Calculated properties

Q: What does DFT-PBEsol give for a substitutional Nb impurity at the In site in chalcopyrite silver indium diselenide [I-42d] (1 in 8)?
A: The substitution energy E_sub is 1.1 eV.

Q: What does r²SCAN+SOC give for a substitutional Al impurity at the Pt site in Ni₂PtMo [Pnma] (1 in 8) (remark: doubtful: it includes the strain energy of another functional's geometry)?
A: The substitution energy E_sub is 0.1 eV.

Q: What does r²SCAN+rVV10 give for a substitutional Zn impurity at the Ni site (next to 4 Co, 4 Fe and 4 Ni) in Ni₄Co₂FeMn [P4mm] (1 in 16) (remark: doubtful: it includes the strain energy of another functional's geometry)?
A: The substitution energy E_sub is 0.1 eV.

Q: What does DFT-HSE06 give for Bi substituting for Sb (site 3 of 4) in In5Ga2Sb7 [I-4m2] (1 in 14)?
A: The substitution energy E_sub is 0.4 eV.

Q: What does N12 give for a substitutional Se impurity at the S site (site 1 of 4) in ordered In₀.₇₅Ga₀.₂₅S [P2/m] (1 in 16) (remark: doubtful: it includes the strain energy of another functional's geometry)?
A: The substitution energy E_sub is 0.1 eV.

Q: What does optB88-vdW give for a substitutional Sn impurity at the Pd site in In₃Pd₂ [P-3m1] (1 in 12) (remark: doubtful: it includes the strain energy of another functional's geometry)?
A: The substitution energy E_sub is 1.8 eV.

Q: What does MACE-MPA-0 (machine-learned potential) give for a substitutional Pb impurity at the In site in Al₄GaIn₂P₇ [Imm2] (1 in 4)?
A: The substitution energy E_sub is 1.4 eV.

Task: estimate the BLYP result for a substitutional Ir impurity at the Ga site in wurtzite gallium(III) phosphide [P6₃mc] (1 in 18) (remark: doubtful: it includes the strain energy of another functional's geometry).
Answer: substitution energy E_sub 1.6 eV

Q: What does SCAN+rVV10 give for a substitutional Sn impurity at the Pd site in 1T-palladium diselenide [P-3m1] (1 in 9)?
A: The substitution energy E_sub is 0.3 eV.

Q: What does MACE-MPA-0 (machine-learned potential) give for a substitutional P impurity at the Te site (next to 1 Cu and 2 Pd) in CuPdTe₄ [P2/m] (1 in 32)?
A: The substitution energy E_sub is 0.8 eV.

Q: What does DFT-PBEsol give for a substitutional Bi impurity at the vanadium site in a sheet of PdVTe₄ (1 in 6)?
A: The substitution energy E_sub is 0.9 eV.

Task: estimate the OFR2 result for a substitutional Lu impurity at the Sc site (next to 4 As and 2 Se) in Sc₅As₂Se₂ [Cmce] (1 in 20) (remark: doubtful: it includes the strain energy of another functional's geometry).
Answer: substitution energy E_sub 0.4 eV

Task: estimate the DFT-HSE06 result for a substitutional Sn impurity at the Al site in AlNb₂C MAX phase (1 in 8) (remark: doubtful: it includes the strain energy of another functional's geometry).
Answer: substitution energy E_sub 0.4 eV

Q: What does DFT-PBEsol give for a substitutional Cl impurity at the Br site in CoSrO₂Br [Cmcm] (1 in 6)?
A: The substitution energy E_sub is -0.3 eV.

Q: What does DFT-r2SCAN give for a substitutional Au impurity at the Ni site in NiCoHfSi₃ [R3m] (1 in 4)?
A: The substitution energy E_sub is 1.1 eV.

Q: What does WC give for a substitutional Sn impurity at the Ca site in scheelite-type calcium tungsten oxide (1 in 8) (remark: doubtful: it includes the strain energy of another functional's geometry)?
A: The substitution energy E_sub is 5.2 eV.

Task: estimate the SevenNet-l3i5 (machine-learned potential) result for a substitutional As impurity at the Se site (6-fold site) in ZrPbK₂Se₄ [P2/m] (1 in 16).
Answer: substitution energy E_sub 1.5 eV

Q: What does optB88-vdW give for a substitutional Sn impurity at the Ge site (site 3 of 6) in Ge₆Si₃C [Cm] (1 in 18) (remark: doubtful: it includes the strain energy of another functional's geometry)?
A: The substitution energy E_sub is 0.7 eV.

Q: What does DFT-r2SCAN give for a substitutional Mg impurity at the Al site in WMnAl₂O₈ [Cmmm] (1 in 4)?
A: The substitution energy E_sub is 2.9 eV.

Q: What does N12 give for a substitutional Nb impurity at the Ti site (next to 8 Ti and 4 Zn) in ZnAuTi₄ [P4/mmm] (1 in 16)?
A: The substitution energy E_sub is 0.5 eV.

Task: estimate the DFT (LDA) result for Se substituting for As in In4PAsSb2 [P3m1] (1 in 4) (remark: doubtful: it includes the strain energy of another functional's geometry).
Answer: substitution energy E_sub -0.1 eV

Q: What does DFT-HSE06 give for a substitutional Sc impurity at the Nb site in Mo₂W₅Nb [I4/mmm] (1 in 4)?
A: The substitution energy E_sub is 1.2 eV.

Q: What does DFT-PBEsol give for a substitutional Pd impurity at the Pt site in skutterudite Pt₄BaGe₁₂ (1 in 8)?
A: The substitution energy E_sub is 0.4 eV.

Task: estimate the DFT-PBEsol result for a substitutional Sn impurity at the Bi site (site 3 of 4) in Bi₄MgO₈ [P1] (1 in 8).
Answer: substitution energy E_sub -1.7 eV